{"formula": "HfZr₃O", "sg": "Pm3̄m, cubic", "xc": "MACE-MPA-0 (machine-learned potential)", "longitudinal sound velocity vl (polycrystalline) [km/s]": 4.851, "vt (polycrystal) [km/s]": 2.521, "Debye temperature derived from elastic moduli [K]": 316.1}